{"formula": "MgCd2Se3", "sg": "No. 44", "xc": "r2SCAN+rVV10", "energy of formation [eV/atom]": -0.97}